Formula & Case & Method & Remark & Result \\
\hline
polar Pca2₁ phase of HfO$_2$ with 6.25 cat.% Ce & (001) film at -1% biaxial strain, one quasi-random Hf30Ce2O64 cell, single domain, axis 1 the long one and 3 along the polarization as counted from fluorite & r2SCAN+rVV10 & not checked against measurements & out-of-plane d$_{33}$,f of a substrate-clamped film -2.93 pm/V \\
gas-phase reaction Mo(NEtMe)6 → MoH(NEtMe)5 + MeN=CHMe & - & ωB97M-V//PBE0-D3(BJ) & not checked against measurements & ΔH(298 K) of reaction 99.7 kJ/mol; ΔG (298 K, 1 bar) 33 kJ/mol; ΔG (500 K, 1 bar) -12 kJ/mol; ΔG (700 K, 1 bar) -56 kJ/mol \\